DFT results

According to r2SCAN meta-GGA, rhombohedral Cs₂PuTa₃O₁₂ (R3̄m, #166) has a net magnetic moment of 0.0 μB/atom.
At the r2SCAN meta-GGA level, tetragonal ZrFePt₂ (P4/mmm, #123) shows a site moments (Zr) of -0.36 μB, a site moments (Fe) of 2.72 μB and a site moments (Pt) of 0.05 μB.